Crystal  Symmetry  Case  Theory  Remark  Result
Na6S2O9  I4/mmm  point defect N_{O} (6-fold site), 1-in-18 replacement  PBEsol+SOC  -  total spin magnetic moment of the cell 1 μB; max. atomic spin moment ms 0.571 μB; highest atom-resolved orbital moment mL in absolute value 0.042 μB
Sr3GaSb3  P2_1/c  point defect Si_{Ga} (site 1 of 2), 1-in-8 replacement  DFT-HSE06  doubtful: it includes the strain energy of another functional's geometry  substitutional energy 1.52 eV
CoAg(10-10)  P-3m1  slab thickness = 7.0 Å  DFT-PBEsol  -  work function Φ 4.75 eV
Ru2Cl5I  Amm2  neutral point defect V_{Cl} (site 3 of 3), 32 atoms per supercell, pure elements as reference  rVV10  -  defect formation energy 2.57 eV
Mg2Sc2Co(101)  I4/mmm  slab thickness = 12.3 Å  DFT (LDA)  -  net magnetic moment μ 0.05 μB per atom
Fe7Pt3Ni2  P2/m  point defect W_{Fe} (site 4 of 5), 1-in-14 replacement  v2-sregTM  -  near-Fermi-level density of states (DOS, window half-width ≈ 0.4 eV) 0.768 states/eV per atom; spin polarisation of the electronic states near the Fermi level -44.18 %; total spin magnetic moment of the cell 38.91 μB; max. atomic spin moment ms 2.851 μB
Mg7Zn2Al2  C2/m  (010) surface, 8.2 Å film  MACE-MPA-0 (machine-learned potential)  -  surface energy per unit area 0.74 J/m²
In2AlP3  Pm  neutral point defect V_{P} (site 6 of 6), 24 atoms per supercell, pure elements as reference  TM  doubtful: it includes the strain energy of another functional's geometry  defect formation energy 3.16 eV